crystal	system	theory	remark	result
a free-standing (10-10) film of 6 cation layers cut from wurtzite (P63mc) ZnO	2×1 cell, bare, doped with 1 Mg for Zn per 34 Å² cell, dopants in the outermost cation layer	LDA on r2SCAN+rVV10 geometries	not checked against measurements	solution energy (taking up rock-salt MgO and giving off wurtzite ZnO) 0.258 eV per Mg; dopant-induced shift in the vacuum-level step ΔE_vac (dopant side minus far side) 0.00 eV
freestanding (001)-oriented monoclinic ZrO2 (P21/c) thin film with a thickness of 6 cation layers	2×1 cell, bare, doped with 1 Mg for Zr and 1 O vacancy per 54 Å² cell, dopants in the middle layers	r2SCAN on r2SCAN+rVV10 geometries	not checked against measurements; the doped film is only metastable	E_sol(Mg), rock-salt MgO consumed, monoclinic ZrO2 released 1.466 eV per Mg; absolute value of the change in the vacuum potential jump on dopant incorporation 0.25 eV